Calculated properties

- gaseous WF2(OH), name: difluoro(hydroxo)tungsten: ωB97M-V//ωB97X-D3(BJ) (remark: a ground state's spin is unsure) ground-state spin multiplicity 4